We ran LDA on SnSe2 in R-3m (remark: doubtful: it includes the strain energy of another functional's geometry) and found that its energy relative to the 1T phase is 11.29 meV/atom.